First-principles data

With HISS, we obtain for an N dangling bond (backed by three Ga) with Se in place of the N near the interface of Si3N4 on the polar faces of GaN (1.1 Å into the GaN from interface 2, the N face, (000-1), of GaN against Si3N4) (remark: one site in one model; shallow levels aren't counted; the defect moves or rebonds away from this site; its depth differs with its charge) a stable charge with the Fermi level at the VBM of GaN of 2 e and a stable charge with the Fermi level at the CBM of GaN of 0.00 e.